DFT results

the study of adsorption in BEEF-vdW (on RPBE's structures) predicts that InNi4Tb(100) surface (F-43m) has a BEEF-vdW ensemble uncertainty in the O adsorption energy of 0.15 eV.